{"formula": "a-In–Ga–Zn–O with cation ratio In:Ga:Zn = 2:3:1", "case": "O atom (bonded to 1 In and 2 Ga; to 1 In and 3 Ga without the defect; 3.96 Å from the defect) at interstitial H (charge +1; as a hydroxyl; nearest metals Ga at 2.4 Å, Ga at 2.6 Å, In at 2.7 Å, Ga at 2.8 Å and Ga at 3.0 Å)", "xc": "HSE06 on r2SCAN geometries", "remark": "such values missed their lab check; a learned potential made the glass", "¹⁷O C_Q [MHz]": 3.48}
{"formula": "InGaZnO4 with an amorphous structure", "case": "O atom (bonded to 1 In and 2 Ga; 3.79 Å from the defect) at an O vacancy holding one H (charge -1; as H on metal; the missing O was bonded to 2 Ga and 1 Zn; nearest metals Ga at 1.5 Å, Ga at 1.5 Å, Zn at 2.0 Å, Zn at 3.8 Å and In at 3.8 Å)", "xc": "HSE06 on r2SCAN geometries", "remark": "such values missed their lab check; a learned potential made the glass; metals trap two of the electrons, and in HSE06 such forms are almost never as stable as charge +1", "¹⁷O C_Q [MHz]": 5.28}
{"formula": "amorphous In-Ga-O with In:Ga = 3:1", "case": "O atom (bonded to 3 In and 1 Ga; 2.86 Å from the defect) at an O vacancy (charge 0; the missing O was bonded to 4 In; nearest metals In at 1.7 Å, In at 2.3 Å, In at 2.6 Å, In at 2.7 Å and Ga at 2.9 Å)", "xc": "r²SCAN", "remark": "such values missed their lab check; a learned potential made the glass; it may ionize in a larger cell", "¹⁷O C_Q [MHz]": 3.44, "EFG asymmetry parameter η": 0.50}
{"formula": "amorphous In-Zn oxide (In:Zn = 1:3)", "case": "O atom (bonded to 4 Zn; 2.52 Å from the defect) at interstitial H (charge -1; as H on metal; nearest metals Zn at 1.5 Å, Zn at 1.8 Å, Zn at 2.1 Å, Zn at 2.7 Å and Zn at 3.1 Å)", "xc": "HSE06 on r2SCAN geometries", "remark": "such values missed their lab check; a learned potential made the glass; usually not the lowest form at this charge", "¹⁷O C_Q [MHz]": 2.16}
{"formula": "a-In–Ga–Zn–O with cation ratio In:Ga:Zn = 1:2:1", "case": "O atom (bonded to 2 In, 1 Ga and 1 Zn at 1.87 to 2.50 Å), undefected host, quenched structure no. 6", "xc": "r²SCAN", "remark": "such values missed their lab check; a learned potential made the glass; the sign means little, as η is near 1", "¹⁷O C_Q [MHz]": 2.52, "EFG asymmetry parameter η": 1}
{"formula": "a-In–Ga–Zn–O with cation ratio In:Ga:Zn = 2:1:2", "case": "O atom (bonded to 4 Zn; 3.68 Å from the defect) at an O vacancy holding two H (charge +2; as one H on metal and a hydroxyl; the missing O was bonded to 3 In and 1 Zn; nearest metals Zn at 1.9 Å, In at 2.1 Å, In at 2.2 Å, Ga at 3.7 Å and In at 3.8 Å)", "xc": "HSE06 on r2SCAN geometries", "remark": "such values missed their lab check; a learned potential made the glass", "¹⁷O C_Q [MHz]": -1.60}
{"formula": "amorphous Ga-Zn-O with Ga:Zn = 1:1", "case": "O atom (bonded to 2 Ga and 1 Zn at 1.86 to 2.02 Å), undefected host, quenched structure no. 8", "xc": "HSE06 on r2SCAN geometries", "remark": "such values missed their lab check; a learned potential made the glass", "¹⁷O C_Q [MHz]": 4.77}
{"formula": "amorphous In-Zn-O with In:Zn = 5:1", "case": "O atom (bonded to 3 In and 1 Zn at 2.02 to 2.32 Å), undefected host, quenched structure no. 5", "xc": "r²SCAN", "remark": "such values missed their lab check; a learned potential made the glass", "¹⁷O C_Q [MHz]": -1.77, "EFG asymmetry parameter η": 0.63}
{"formula": "amorphous In-Ga-O with In:Ga = 1:5", "case": "O atom (bonded to 1 In and 2 Ga; 2.70 Å from the defect) at an O vacancy (charge +2; the missing O was bonded to 3 Ga; nearest metals Ga at 2.2 Å, Ga at 2.3 Å, Ga at 2.3 Å, Ga at 3.4 Å and In at 3.4 Å)", "xc": "r²SCAN", "remark": "such values missed their lab check; a learned potential made the glass", "¹⁷O C_Q [MHz]": 6.03, "EFG asymmetry parameter η": 0.53}
{"formula": "amorphous In-Ga-O with In:Ga = 1:2", "case": "O atom (bonded to 1 In and 2 Ga; 3.63 Å from the defect) at interstitial H (charge -1; as a hydroxyl; nearest metals In at 2.5 Å, In at 2.5 Å, In at 2.5 Å, Ga at 2.9 Å and Ga at 3.1 Å)", "xc": "LAK on r2SCAN geometries", "remark": "such values missed their lab check; a learned potential made the glass; metals trap two of the electrons, and in HSE06 such forms are almost never as stable as charge +1; includes a lasting rearrangement of the glass", "¹⁷O C_Q [MHz]": -3.34}
{"formula": "a-In–Ga–Zn–O with cation ratio In:Ga:Zn = 1:3:2", "case": "O atom (bonded to 2 Ga and 1 Zn; 2.89 Å from the defect) at an O vacancy with one H 3.8 Å away (charge -1; as H on metal; the missing O was bonded to 3 Ga; the metals nearest to the vacant site are Ga at 1.4 Å, In at 2.1 Å, Zn at 2.4 Å, Ga at 3.3 Å and Ga at 3.4 Å)", "xc": "LAK on r2SCAN geometries", "remark": "such values missed their lab check; a learned potential made the glass; metals trap two of the electrons, and in HSE06 such forms are almost never as stable as charge +1", "¹⁷O C_Q [MHz]": 4.71}
{"formula": "a-In–Ga–Zn–O with cation ratio In:Ga:Zn = 1:3:6", "case": "O atom (bonded to 1 Ga and 2 Zn at 1.85 to 1.92 Å) (the lower in coupling of 2 such), undefected host, quenched structure no. 6", "xc": "HSE06 on r2SCAN geometries", "remark": "such values missed their lab check; a learned potential made the glass", "¹⁷O C_Q [MHz]": 5.50}
{"formula": "amorphous In-Zn-O with In:Zn = 1:5", "case": "O atom (bonded to 4 Zn; 2.98 Å from the defect) at interstitial H (charge +1; as a hydroxyl; nearest metals Zn at 2.3 Å, Zn at 2.4 Å, Zn at 2.5 Å, Zn at 2.6 Å and Zn at 3.1 Å)", "xc": "r²SCAN", "remark": "such values missed their lab check; a learned potential made the glass", "¹⁷O C_Q [MHz]": 2.63, "EFG asymmetry parameter η": 0.44}
{"formula": "a-In–Ga–Zn–O with cation ratio In:Ga:Zn = 10:1:1", "case": "O atom (bonded to 2 In and 1 Ga at 1.87 to 2.02 Å), undefected host, quenched structure no. 5", "xc": "r²SCAN", "remark": "such values missed their lab check; a learned potential made the glass", "¹⁷O C_Q [MHz]": 5.14, "EFG asymmetry parameter η": 0.39}
{"formula": "amorphous Ga-Zn-O with Ga:Zn = 5:1", "case": "O atom (neighbours Ga at 1.88 Å (which has 4 O), Ga at 1.90 Å (5 O), Ga at 1.91 Å (4 O); 2.16 Å from the defect) at an O vacancy (charge +2; the missing O was bonded to 2 Ga and 1 Zn; nearest metals Ga at 2.1 Å, Ga at 2.5 Å, Zn at 2.6 Å, Ga at 2.9 Å and Ga at 3.3 Å)", "xc": "r²SCAN", "remark": "such values missed their lab check; a learned potential made the glass; includes a lasting rearrangement of the glass", "¹⁷O C_Q [MHz]": 6.55, "EFG asymmetry parameter η": 0.17}
{"formula": "a-In–Ga–Zn–O with cation ratio In:Ga:Zn = 5:1:3", "case": "O atom (bonded to 2 In and 2 Zn; to 2 In and 1 Zn without the defect; 2.53 Å from the defect) at an O vacancy holding one H (charge -1; as H on metal; the missing O was bonded to 2 In and 2 Zn; nearest metals In at 1.7 Å, In at 2.0 Å, Zn at 2.3 Å, Zn at 2.9 Å and Ga at 3.6 Å)", "xc": "r²SCAN", "remark": "such values missed their lab check; a learned potential made the glass; it may ionize in a larger cell; metals trap two of the electrons, and in HSE06 such forms are almost never as stable as charge +1", "¹⁷O C_Q [MHz]": 2.51, "EFG asymmetry parameter η": 0.67}
{"formula": "amorphous In-Ga-Zn oxide (In:Ga:Zn = 1:4:1)", "case": "O atom (of a hydroxyl; neighbours Ga at 1.94 Å (which has 5 O), Ga at 1.95 Å (5 O); H at 0.969 Å; 0.97 Å from the defect) at interstitial H (charge +1; as a hydroxyl; nearest metals Ga at 2.5 Å, Ga at 2.6 Å, Ga at 2.6 Å, Ga at 3.1 Å and Ga at 3.2 Å)", "xc": "r²SCAN", "remark": "such values missed their lab check; a learned potential made the glass", "¹⁷O C_Q [MHz]": -6.27, "EFG asymmetry parameter η": 0.67}
{"formula": "amorphous Ga-Zn-O with Ga:Zn = 1:5", "case": "O atom (bonded to 1 Ga and 3 Zn; 3.31 Å from the defect) at an O vacancy (charge +2; the missing O was bonded to 1 Ga and 3 Zn; nearest metals Zn at 2.2 Å, Zn at 2.4 Å, Zn at 2.8 Å, Ga at 2.9 Å and Ga at 3.1 Å)", "xc": "r²SCAN", "remark": "such values missed their lab check; a learned potential made the glass; includes a lasting rearrangement of the glass", "¹⁷O C_Q [MHz]": 4.00, "EFG asymmetry parameter η": 0.78}
{"formula": "a-In–Ga–Zn–O with cation ratio In:Ga:Zn = 3:2:1", "case": "O atom (bonded to 1 Ga and 3 Zn; 2.69 Å from the defect) at an O vacancy (charge 0; the missing O was bonded to 1 In, 1 Ga and 2 Zn; nearest metals In at 1.7 Å, Zn at 1.9 Å, Zn at 2.2 Å, Ga at 2.6 Å and In at 3.6 Å)", "xc": "LAK on r2SCAN geometries", "remark": "such values missed their lab check; a learned potential made the glass; includes a lasting rearrangement of the glass", "¹⁷O C_Q [MHz]": -2.62}
{"formula": "amorphous In-Ga-Zn oxide (In:Ga:Zn = 4:1:1)", "case": "O atom (bonded to 3 In and 1 Zn; 2.52 Å from the defect) at an O vacancy holding one H (charge -1; as H on metal; the missing O was bonded to 4 In; nearest metals In at 1.6 Å, In at 2.0 Å, In at 2.3 Å, In at 2.7 Å and In at 3.8 Å)", "xc": "LAK on r2SCAN geometries", "remark": "such values missed their lab check; a learned potential made the glass; it may ionize in a larger cell; metals trap two of the electrons, and in HSE06 such forms are almost never as stable as charge +1", "¹⁷O C_Q [MHz]": 3.17}
{"formula": "amorphous In-Zn-O with In:Zn = 2:1", "case": "O atom (bonded to 1 In and 3 Zn at 1.93 to 2.35 Å), undefected host, quenched structure no. 7", "xc": "r²SCAN", "remark": "such values missed their lab check; a learned potential made the glass", "¹⁷O C_Q [MHz]": 0.53, "EFG asymmetry parameter η": 0.87}
{"formula": "a-In–Ga–Zn–O with cation ratio In:Ga:Zn = 2:1:3", "case": "O atom (bonded to 1 In, 1 Ga and 2 Zn; 2.90 Å from the defect) at interstitial H (charge -1; as H on metal; nearest metals Zn at 1.7 Å, In at 1.9 Å, Zn at 2.9 Å, Zn at 3.4 Å and Ga at 3.5 Å)", "xc": "HSE06 on r2SCAN geometries", "remark": "such values missed their lab check; a learned potential made the glass; usually not the lowest form at this charge; includes a lasting rearrangement of the glass", "¹⁷O C_Q [MHz]": -2.09}
{"formula": "amorphous In-Zn-O with In:Zn = 1:2", "case": "O atom (bonded to 4 In; 3.72 Å from the defect) at interstitial H (charge -1; as H on metal; nearest metals Zn at 1.8 Å, In at 1.9 Å, In at 2.3 Å, Zn at 2.8 Å and Zn at 3.2 Å)", "xc": "LAK on r2SCAN geometries", "remark": "such values missed their lab check; a learned potential made the glass; usually not the lowest form at this charge; includes a lasting rearrangement of the glass", "¹⁷O C_Q [MHz]": -0.60}
{"formula": "amorphous In-Ga-O with In:Ga = 2:1", "case": "O atom (bonded to 2 In and 1 Ga; 3.27 Å from the defect) at interstitial H (charge -1; as a hydroxyl; nearest metals In at 2.5 Å, Ga at 2.7 Å, In at 2.8 Å, In at 2.8 Å and Ga at 2.9 Å)", "xc": "HSE06 on r2SCAN geometries", "remark": "such values missed their lab check; a learned potential made the glass; it may ionize in a larger cell; metals trap two of the electrons, and in HSE06 such forms are almost never as stable as charge +1; includes a lasting rearrangement of the glass", "¹⁷O C_Q [MHz]": 4.26}
{"formula": "amorphous In-Ga oxide (In:Ga = 1:1)", "case": "O atom (bonded to 4 In; 2.79 Å from the defect) at interstitial H (charge +1; as a hydroxyl; nearest metals Ga at 2.4 Å, Ga at 2.7 Å, In at 2.8 Å, In at 2.8 Å and In at 2.8 Å)", "xc": "r²SCAN", "remark": "such values missed their lab check; a learned potential made the glass", "¹⁷O C_Q [MHz]": 1.30, "EFG asymmetry parameter η": 0.67}
{"formula": "amorphous Ga-Zn-O with Ga:Zn = 2:1", "case": "O atom (bonded to 3 Ga; 3.70 Å from the defect) at an O vacancy holding one H (charge -1; as H on metal; the missing O was bonded to 2 Ga and 1 Zn; nearest metals Ga at 1.6 Å, Zn at 1.8 Å, Ga at 3.1 Å, Zn at 3.4 Å and Ga at 3.5 Å)", "xc": "r²SCAN", "remark": "such values missed their lab check; a learned potential made the glass; metals trap two of the electrons", "¹⁷O C_Q [MHz]": 4.93, "EFG asymmetry parameter η": 0.68}
{"formula": "amorphous In-Zn-O with In:Zn = 1:1", "case": "O atom (bonded to 2 In and 2 Zn at 2.04 to 2.21 Å), undefected host, quenched structure no. 7", "xc": "r²SCAN", "remark": "such values missed their lab check; a learned potential made the glass", "¹⁷O C_Q [MHz]": -3.46, "EFG asymmetry parameter η": 0.44}
{"formula": "amorphous Ga-Zn-O with Ga:Zn = 1:2", "case": "O atom (bonded to 1 Ga and 3 Zn; 3.02 Å from the defect) at an O vacancy (charge 0; the missing O was bonded to 1 Ga and 2 Zn; nearest metals Zn at 1.3 Å, Ga at 1.6 Å, Zn at 1.7 Å, Zn at 3.4 Å and Ga at 3.5 Å)", "xc": "HSE06 on r2SCAN geometries", "remark": "such values missed their lab check; a learned potential made the glass", "¹⁷O C_Q [MHz]": 2.96}
{"formula": "Ga2O3 with an amorphous structure", "case": "O atom (bonded to 3 Ga; 3.19 Å from the defect) at an O vacancy (charge +2; the missing O was bonded to 3 Ga; nearest metals Ga at 1.7 Å, Ga at 2.1 Å, Ga at 2.8 Å, Ga at 3.1 Å and Ga at 3.6 Å)", "xc": "r²SCAN", "remark": "such values missed their lab check; a learned potential made the glass; includes a lasting rearrangement of the glass", "¹⁷O C_Q [MHz]": 2.85, "EFG asymmetry parameter η": 0.42}